Simulation summary

Crystal; Case; Method; Result
polar orthorhombic (Pca21) Hf₀.₅Zr₀.₅O₂ with Sc on 6.25% of the cation sites and compensating vacancies on 1.56% of the O sites; (111) film at -2% biaxial strain, one quasi-random Hf15Zr15Sc2O63 cell; r2SCAN+rVV10; "effective coordination number of Sc 6.3; mean bond length of Sc 2.123 Å; effective coordination number of Hf 6.7; mean bond length of Hf 2.115 Å; effective coordination number of Zr 6.7; mean bond length of Zr 2.128 Å"
polar orthorhombic (Pca21) HfO₂ with Sc on 6.25% of the cation sites and compensating vacancies on 1.56% of the O sites; (001) film at 0% biaxial strain, one quasi-random Hf30Sc2O63 cell; r2SCAN+rVV10; "effective coordination number of Sc 6.2; mean bond length of Sc 2.136 Å; effective coordination number of Hf 6.7; mean bond length of Hf 2.128 Å; effective coordination number of O 3.4; mean bond length of O 2.128 Å"